Computed values

When an O atom (in C5CrO5; bonded to C; 2.4 Å above the adsorbate-free surface's top heavy atom; one of 4 alike) of the adsorbed product of the step Cr(CO)6 → Cr(CO)5* + CO on β-Si3N4(0001) surface with 6.0 NH2 and 6.0 NH groups per nm² (coverage 0.67 per nm²) is calculated with r2SCAN on r2SCAN+rVV10 geometries (remark: the product may have lower forms; less sure, as electrons probably drifted into a level that the hole pulls down), the Bader charge of O with the core hole (hole charge included) is -0.70 e and the adsorbate Bader electron gain in the core-hole state (overstates charge transfer) is 0.14. We ran RPBE on r2SCAN+rVV10 geometries on wurtzite Al0.86Sc0.14N(0001) sandwiched between short-circuited N-terminated WN(0001) electrodes (8 cation planes thick, ordered alloy with zigzag chains of the rarer cation, NiAs-type WN strained to fit the film, abrupt single-domain model) (remark: not checked against measurements; an electrode reconstructed) and found that its out-of-plane electric field E_z inside the film (negative if antiparallel to P) is 1.6 MV/cm. We ran PBE0-D3(BJ) on r2SCAN+rVV10 geometries on the reaction Se-Se + HCl → Se-Cl + H-Se of one molecule with one Se-Se bond in amorphous GeSe2 (lowest found in a search over such bonds) (remark: barely checked against measurements; a learned potential made the glass; probably about 0.2 eV too low, to judge by coupled cluster on molecules; the attacked bond doesn't fully break) and found that its energy of the transition state with respect to the separated reactants (free molecule and glass) is 1.09 eV. When an O atom (bonded to 1 In and 2 Ga at 1.82 to 2.12 Å) in amorphous In-Ga oxide (In:Ga = 1:2) (defect-free, quenched sample 8) is calculated with r²SCAN (remark: such values missed their lab check; a learned potential made the glass), the C_Q (e²qQ/h) of ¹⁷O is 5.01 MHz and the EFG asymmetry parameter η is 0.45. When Zr on Si's site next to interstitial Na in alpha-quartz SiO2 [P3221] (charge 0, spin 1/2, about C1 symmetry, nucleus: Si with 4 O at 1.58 to 1.63 Å, 3.32 Å from the atom with the most spin) is calculated with DD-PBE0 on HSE06 geometries (remark: this charge is never the stable one), the Voronoi atomic spin population ρ is 0.001 electrons. When the surface reaction Si2H6(a) → 2 SiH3(a) on Si-terminated TaSi2 (10-12) precovered with 11.8 Si per square nanometre (1.53 nm² cell) is calculated with harmonic transition-state theory on RPBE//rev-vdW-DF2 (remark: the reactant is unbound in this method, so this means little), the lg(k_fwd/s⁻¹) at 200 °C is -1.2, the lg(k_fwd/s⁻¹) at 300 °C is 1.1 and the lg(k_fwd/s⁻¹) at 400 °C is 2.6. We ran ωB97M-V/SMD//B3LYP-D4 on the reaction of Si(OSiH3)2(OH)–OSiH3 (model compound for SiO2) with H3PO4 and the H3O⁺ ion that cleaves the Si–O linkage in water (3 further explicit waters, etchant at 1 mol/L, its parts already together, associative path) (remark: this method missed its lab check) and found that its ΔG of the product complex vs. separated reactants (25 °C) is 41.2 kJ/mol. We ran rev-vdW-DF2 on the reaction SiBrCl2* → SiCl2* + Br* on Si-terminated HfSi(210) (axes b < c < a) (remark: this method missed its lab check) and found that its E_TS − E_IS, with the adsorbed reactant as initial state is 0.05 eV.